With r2SCAN, we obtain for WV2N (#12) an electron-phonon coupling constant λ of 0.708 and an electron mean free path at 300 K of 3.409 nm.

With r2SCAN, we obtain for Mg2LuAg (#216) an electron-phonon coupling constant λ of 0.297 and an electron mean free path at 300 K of 9.525 nm.

With PBEsol, we obtain for NbSiAs (#129) (ε_biax = -3% in the (110) plane, all other strains zero) an electron-phonon coupling constant λ of 0.175 and an electron mean free path at 300 K of 14.56 nm.

With PBEsol, we obtain for CuAl7 (#225) an electron-phonon coupling constant λ of 0.438 and an electron mean free path at 300 K of 12.81 nm.